DFT results

Within r2SCAN+rVV10, NiSi3P4 [I-42m] is found to have a modulus of rigidity of 70 GPa and a Young's modulus of elasticity of 176 GPa.

Within r2SCAN+rVV10, YCu4Zn2 [I4/mmm] is found to have a ρ of 7.89 g cm⁻³, an energy relative to competing phases of 19 meV/atom, a cohesive energy (E_coh) of 3.69 eV/atom and a DOS(EF) of 0.46 per eV per atom.